| crystal | symmetry | method | result | observed |
|---|---|---|---|---|
| WY2BaTe6 | P63/m | r²SCAN | calculated density 5.56 g/cm3; energy above the lowest-energy combination of other phases 170 meV per atom; E_coh 4.35 eV/atom; N(EF) 0.23 per eV per atom | - |
| AsTeO4Br | P-1 | r2SCAN+rVV10 | calculated density 4.87 g/cm3; energy above the lowest-energy combination of other phases 78 meV per atom; E_coh 3.63 eV/atom | - |
| Fe8Nb3Zr | P3m1 | GGA-PBEsol | calculated density 8.91 g/cm3; energy above the lowest-energy combination of other phases 17 meV per atom; N(EF) 1.23 per eV per atom | - |
| Cu3As2 | Cmcm | r2SCAN+rVV10 | calculated density 7.39 g/cm3; energy above the lowest-energy combination of other phases 79 meV per atom; E_coh 3.62 eV/atom; N(EF) 0.40 per eV per atom | - |
| MgMn5CrP6O24 | P1 | r2SCAN+U | calculated density 3.41 g/cm3; energy above the lowest-energy combination of other phases 47 meV per atom | - |
| Ga3S4 | C2/m | r2SCAN+rVV10 | calculated density 3.50 g/cm3; energy above the lowest-energy combination of other phases 18 meV per atom; E_coh 3.84 eV/atom | - |
| Ti2O7S | Cccm | r²SCAN | calculated density 3.06 g/cm3; energy above the lowest-energy combination of other phases 43 meV per atom; E_coh 5.73 eV/atom | - |
| Al2BeGe2As4 | P21/c | r2SCAN+rVV10 | calculated density 4.38 g/cm3; energy above the lowest-energy combination of other phases 37 meV per atom; E_coh 3.87 eV/atom | - |
| Nb3SbS6 | P-62m | r2SCAN+rVV10 | calculated density 4.85 g/cm3; energy above the lowest-energy combination of other phases 33 meV per atom; E_coh 5.25 eV/atom; N(EF) 0.04 per eV per atom | - |
| TlTaTi8Si2C6 | P-3m1 | r²SCAN | calculated density 6.56 g/cm3; energy above the lowest-energy combination of other phases 24 meV per atom; E_coh 6.56 eV/atom; N(EF) 0.31 per eV per atom | - |
| AlFeCu2O5 | P1 | r2SCAN+U | calculated density 5.26 g/cm3; energy above the lowest-energy combination of other phases 43 meV per atom | - |
| NbTa3Cu2O11 | C2/c | r²SCAN | calculated density 7.45 g/cm3; energy above the lowest-energy combination of other phases 38 meV per atom; E_coh 6.64 eV/atom | - |
| V2SiSe5 | P-1 | r2SCAN+rVV10 | calculated density 5.13 g/cm3; energy above the lowest-energy combination of other phases 107 meV per atom; E_coh 4.24 eV/atom; N(EF) 0.24 per eV per atom | - |
| Ga2Fe3Hf3Ge | P-62m | r²SCAN | calculated density 10.69 g/cm3; energy above the lowest-energy combination of other phases 55 meV per atom; E_coh 5.14 eV/atom; N(EF) 0.54 per eV per atom | - |
| IrAsO4 | P21/c | r2SCAN+rVV10 | calculated density 9.21 g/cm3; E_coh 4.76 eV/atom | - |
| IrLaSi | P213 | revTPSS | calculated density 9.23 g/cm3; N(EF) 0.31 per eV per atom | - |
| Mn5AgGe4 | Amm2 | r²SCAN | calculated density 6.74 g/cm3; energy above the lowest-energy combination of other phases 61 meV per atom; E_coh 3.55 eV/atom; N(EF) 0.46 per eV per atom | - |
| SnCa2S4 | P-1 | r2SCAN+rVV10 | calculated density 3.34 g/cm3; energy above the lowest-energy combination of other phases 282 meV per atom; E_coh 4.25 eV/atom | SnCa2S4 (orthorhombic, Pnma): density 2.9256 g/cm³ (calculated from X-ray cell) |
| NaI | P63/mmc | r²SCAN | calculated density 3.69 g/cm3; energy above the lowest-energy combination of other phases 13 meV per atom; E_coh 2.64 eV/atom | NaI (Fm-3m): density 3.67 g/cm³ (undoped), cohesive energy 120 kcal/mol |
| AlMo3N5 | P2/c | r²SCAN | calculated density 6.99 g/cm3; energy above the lowest-energy combination of other phases 16 meV per atom; E_coh 5.72 eV/atom; N(EF) 0.07 per eV per atom | - |
| B3 ZnO | - | r²SCAN | calculated density 5.73 g/cm3; E_coh 3.78 eV/atom | ZnO (P63mc): cohesive energy 173.8 kcal/mol, or 3.768 eV per atom (atomization energy per formula unit); ZnO (hexagonal, P63mc): density 5606 kg/m³ (293 K) |
| Al5Ni8Mn3 | Pm-3m | r²SCAN | calculated density 6.70 g/cm3; energy above the lowest-energy combination of other phases 15 meV per atom; E_coh 4.59 eV/atom; N(EF) 0.62 per eV per atom | - |
| RuSiO4 | C2 | r²SCAN | calculated density 4.64 g/cm3; energy above the lowest-energy combination of other phases 64 meV per atom; E_coh 5.76 eV/atom; N(EF) 0.19 per eV per atom | - |
| LiTiSCl3 | P-31m | rev-vdW-DF2 | calculated density 2.63 g/cm3; energy above the lowest-energy combination of other phases 7 meV per atom | - |